Calculated properties

HSE06 at r2SCAN's lattice predicts that a substitutional Ge impurity at the Si site adjacent to an O interstitial (Ge(Si)–Oᵢ) in low quartz (silicon(IV) oxide) (defect charge +2, C1 point symmetry) has a bond length O-O (at the defect) of 1.201 Å.
HSE06 at r2SCAN's lattice predicts that a substitutional Al impurity at the Ga site adjacent to an O interstitial (Al(Ga)–Oᵢ) in indium gallium zinc oxide (space group P2/m) (row-ordered Ga/Zn, charge state 0, Cs symmetry) has a bond length O-O (at the defect) of 1.419 Å and a mean distance from Al to 5 O neighbours (for the defect's Al) of 1.847 Å.